Simulation summary

According to PBE, a trigonal Ga3PAsSb(11-20) slab (#156) (film thickness 8.2 Å) has an ionization energy of 4.87 eV.
At the HSE06@PBE level, the (11-20) surface of wurtzite GaP (P63mc) (7.6 Å film) shows an ionization energy of 5.96 eV. Experiment gives GaP (F-43m) an ionisation energy of 6.01 eV.
At the HSE06@PBE level, the (11-20) surface of InGaAl2N4 (P3m1) (8.1 Å film) shows an ionization energy of 6.20 eV.
At the rev-vdW-DF2 level, an isolated sheet of orthorhombic BN (#42) (N = 2 layers) shows an ionization energy of 5.92 eV.
According to WC, a sheet of AuBr has an ionization energy of 5.22 eV.
At the PBEsol level, a neutral Se-on-S antisite (Se_{S}) (site 2 of 3) in a sheet of W2S3Se (cell size N_atoms = 36) (remark: doubtful) shows an ionization energy of 5.30 eV.
According to LDA, an orthorhombic InAl4As4Sb(010) slab (#44) (film thickness 4.1 Å) has an ionization energy of 5.34 eV.
At the rSCAN level, a sheet of BiSb3Se2Te4 (Pm) (2 layers) (remark: doubtful) shows an ionization energy of 4.68 eV.
According to HSE06@PBE, a (001) thin film of Ta3N5 (about 10 Å thick, with antimony in place of the outermost tantalum) has an ionization energy of 5.72 eV.
According to PBEsol, an orthorhombic SnPb2S3(010) slab (#71) (film thickness 8.8 Å) has an ionization energy of 4.17 eV.
At the PBE+rVV10L level, a hexagonal-diamond Ge(11-20) slab (8.0 Å thick hydrogen-passivated film) shows an ionization energy of 4.66 eV.
At the PBE level, a monoclinic FePtGeSi(100) slab (#4) (film thickness 4.7 Å) (remark: doubtful) shows an ionization energy of 4.84 eV.
At the PBE+D3(BJ) level, the (10-10) surface of wurtzite CdO (P63mc) (9.4 Å film) shows an ionization energy of 5.59 eV.
According to PBE+D3(BJ), an orthorhombic Cd4ZnS2Se3(100) slab (#44) (film thickness 8.3 Å) has an ionization energy of 5.81 eV.
According to PBE, a monoclinic SnSi2Ge3(010) slab (#8) (4.0 Å thick hydrogen-passivated film) has an ionization energy of 4.69 eV.
At the revPBE level, an isolated sheet of 1T-HfS2 (N = 4 layers) shows an ionization energy of 6.27 eV.